Computed values

formula & space group & system & theory & density of states within about 0.4 eV of the Fermi level [states/eV per atom] \\
\hline
tetragonal Ti₂Rh & I4/mmm, no. 139 & Nb_Ti defect, 5.56% Nb substitution & DFT (r2SCAN) & 0.555 \\